DFT results

MnF3 [C2/c, #15] was studied in r²SCAN+rVV10, where its degree of spin polarisation of a current flowing in the best direction equals 0.0 %, its maximum altermagnetic spin splitting equals 0.00 eV, its average altermagnetic (AM) splitting of opposite-spin bands equals 0.000 eV and its energy of the lowest non-altermagnetic order relative to the lowest altermagnetic order equals -74.3 meV per magnetic atom.
V2GdB6 [Immm, #71] was studied in DFT (PBE), where its bulk modulus equals 218 GPa.
Within DFT (r2SCAN), Ru3As2P4 [Pnnm, #58] is found to have an average volume per atom of 15 Å^3/atom.
BeCa2N2 [I4/mmm, #139] was studied in r²SCAN+rVV10, where its net magnetic moment μ equals 0.0 Bohr magnetons per atom.
Within r²SCAN+D3, TiZrSe4 [P2/m, #10] is found to have a density ρ of 5.32 g/cc and a formation energy with respect to competing phases of 20 meV atom⁻¹.
Within hybrid DFT (HSE06), TlFeCl3F [Pm] is found to have an average volume per atom of 30 Å^3/atom.
CNSBr [P2_1, #4] was studied in r²SCAN+D4, where its net magnetic moment μ equals 0.0 Bohr magnetons per atom.
Within DFT (r2SCAN), Pd14Co3Rb2 [R-3m, #166] is found to have a density ρ of 9.47 g/cc, a formation energy with respect to competing phases of 98 meV atom⁻¹, a cohesive energy (E_coh) of 3.77 eV/atom and a DOS at the Fermi level of 0.65 per eV per atom.
MoV2O6 [P4_2/mnm, #136] (double counting: following, kelvin: 600) was studied in PBEsol+DMFT at 600 K, paramagnetic, where its Eg (DMFT, paramagnetic) equals 0.4 eV, its DMFT long-time local moment along one axis in the paramagnetic state, maximum over sites equals 1.8 Bohr magnetons and its largest equal-time local moment along one axis in DMFT equals 2.14 Bohr magnetons.
Within DFT (r2SCAN), Pd(BF4)F3 [P2/c] is found to have an energy cost of F2 loss of 1.92 eV per molecule and a relative mass loss Δm/m0 for the first F2 release step of 7.6 %.
AgAlSiS4 [Pc] was studied in DFT (PBE), where its heat of formation equals -0.7 eV/atom.
W2CuNdO8 [P-1, #2] was studied in PET-OMat corrected by r²SCAN, by classical dynamics at 300 K, where its αL(300 K) from MD with a DFT-corrected MLIP equals 6.3 10⁻⁶/K.